Calculated properties

Formula & Space group & System & Method & Result \\
\hline
CsSeS & P-1 & - & r²SCAN+rVV10 & volume 34.7 Å³/atom \\
monoclinic MgZnSi2N4 & Pc, No. 7 & (010)-oriented surface & r2SCAN & surface energy 2.12 J/m2 \\
monoclinic La2Zn3Cl12 & C2/c, No. 15 & - & r²SCAN+rVV10 & net moment 0.00 μB/atom \\
triclinic Bi2B3Br3 & P1, No. 1 & (122)-oriented surface & r²SCAN+rVV10 & surface energy 0.18 J/m2 \\
Na4Li3Ba8AgTe8F8 & P-42m & (112) surface & r²SCAN+rVV10 & surface energy 0.59 J/m2 \\
trigonal MoRe2C & P-3m1, No. 164 & - & revTPSS & net moment 0.00 μB/atom \\
rhombohedral YNiO3 & R-3, No. 148 & - & r²SCAN+U & net moment 0.20 μB/atom \\
Sc2OsSi2 & C2/m & - & r2SCAN & density 6.48 g/cm³; energy above competing phases 10 meV/atom; cohesive energy 5.98 eV/atom; states at Fermi level 0.51 per eV per atom \\